DFT results

With PW6B95-D3(BJ)//ωB97X-D3(BJ), we obtain for the reaction of SiH₂Cl₂ with HI to form SiHCl₂I and H₂ in the gas phase a reaction enthalpy ΔHr (298 K) of -65.6 kJ mol⁻¹.
With optB88-vdW//PBE0-D3(BJ), we obtain for the gas-phase reaction Cu(Me-amd) → CuH + CH3NC(CH3)NCH2 (Me-amd: N,N'-dimethylacetamidinate) (remark: not checked against measurements) a heat of reaction, ΔH, at 298 K of 135.1 kJ mol⁻¹.
Calculations on the gas-phase reaction Si(CH3)2(N(CH3)2)2 + Si(OH)(OSiH3)3 → Si(CH3)2(N(CH3)2)(OSi(OSiH3)3) + HN(CH3)2 (second reactant: a molecular model of a lone silanol; surface modeled: silica) with PW6B95-D3(BJ)//ωB97X-D3(BJ) (remark: not checked against measurements) yield a reaction enthalpy ΔHr (298 K) of -89.8 kJ mol⁻¹.
Calculations on the gas-phase reaction H2O + cyclo[OSiH2OSiH2OSiH2OSiH2] → HOSiH2OSiH2OSiH2OSiH2OH (second reactant: a molecular model of a siloxane ring of four Si; surface modeled: silica) with r²SCAN-D4//ωB97X-D3(BJ) (remark: not checked against measurements) yield a reaction enthalpy ΔHr (298 K) of -6.7 kJ mol⁻¹.
With CCSD(T)//PBE0-D3(BJ), we obtain for the gas-phase reaction Ta(NtBu)(NMe2)3 + H2O → Ta(NtBu)(NMe2)2(OH) + HNMe2 (remark: not checked against measurements) a ΔrH(298 K) of -43.0 kJ mol⁻¹.
With r²SCAN-D4//ωB97X-D3(BJ), we obtain for the vapor-phase conversion of MoOF₄ and BH₃ into MoH(O)F₃ and BH₂F by exchange of ligands (remark: not checked against measurements) a reaction enthalpy ΔHr (298 K) of -21.3 kJ mol⁻¹.
Calculations on the gas-phase reaction SnMe3(NHtBu) → SnMe3(NH2) + Me2C=CH2 with CCSD(T)//PBE0-D3(BJ) (remark: not checked against measurements) yield a ΔrH(298 K) of 65.0 kJ mol⁻¹.
Calculations on the gas-phase abstraction SiH2Cl2 + SiCl3 → SiH2Cl + SiCl4 with ωB97M-V//ωB97X-D3(BJ) yield a reaction enthalpy ΔHr (298 K) of 4.3 kJ mol⁻¹, a reaction Gibbs free energy (T = 100 °C, p = 1 bar) of 9.2 kJ mol⁻¹, a reaction Gibbs free energy (T = 200 °C, p = 1 bar) of 10.5 kJ mol⁻¹, a reaction Gibbs free energy (T = 300 °C, p = 1 bar) of 11.7 kJ mol⁻¹ and a reaction Gibbs free energy (T = 400 °C, p = 1 bar) of 12.8 kJ mol⁻¹.
Calculations on the gas-phase oxidative addition Rh(EtCp) + NH3 → RhH(EtCp)(NH2) with CCSD(T)//ωB97X-D3(BJ) (remark: the same calculation in ωB97M-V missed its lab check on transition metals' reaction enthalpies) yield a reaction enthalpy ΔHr (298 K) of -156.0 kJ mol⁻¹.
With CCSD(T)//ωB97X-D3(BJ), we obtain for the gas-phase ligand exchange AlCl3 + AlH(CH3)2 → AlHCl2 + Al(CH3)2Cl (remark: not checked against measurements) a reaction enthalpy ΔHr (298 K) of -26.3 kJ mol⁻¹.
Calculations on the reaction of Co(CH₂CHCH₂)(CO)₃ with HCl to form CoCl(CO)₃ and CH₃CHCH₂ in the gas phase with CCSD(T)//ωB97X-D3(BJ) (remark: the same calculation in ωB97M-V missed its lab check on transition metals' reaction enthalpies; a large T1 diagnostic) yield a reaction enthalpy ΔHr (298 K) of 2.0 kJ mol⁻¹.
Calculations on the gas-phase reaction HfCp2Cl2 + cyclo[OSiH2OSiH2OSiH2] → Hf(OSiH2OSiH2OSiH2Cl)Cp2Cl (second reactant: a molecular model of a siloxane ring of three Si; surface modeled: silica) with PW6B95-D3(BJ)//ωB97X-D3(BJ) (remark: not checked against measurements) yield a reaction enthalpy ΔHr (298 K) of -11.7 kJ mol⁻¹.
Calculations on the gas-phase reaction AlCl2(OEt) → AlHCl2 + MeCHO with PBE0-D3(BJ) (remark: not checked against measurements) yield a ΔrH(298 K) of 192.2 kJ mol⁻¹ and a ΔS(298 K, 1 bar) for the reaction of 157 J/(mol K).
With PBE0-D3(BJ), we obtain for the gas-phase reaction Sn(nPr)Cl3 → SnHCl3 + propene (remark: not checked against measurements) a ΔrH(298 K) of 136.4 kJ mol⁻¹ and a ΔS(298 K, 1 bar) for the reaction of 161 J/(mol K).
Calculations on the gas-phase reaction Ru(cod)(CO)3 → Ru(CO)3 + cod (cod: 1,5-cyclooctadiene) with r²SCAN+rVV10//PBE0-D3(BJ) (remark: not checked against measurements) yield a heat of reaction, ΔH, at 298 K of 256.9 kJ mol⁻¹.
Calculations on the gas-phase reaction PtI2 → PtI + I with r²SCAN+rVV10//PBE0-D3(BJ) (remark: not checked against measurements; spin-orbit coupling is treated only roughly) yield a heat of reaction, ΔH, at 298 K of 272.9 kJ mol⁻¹.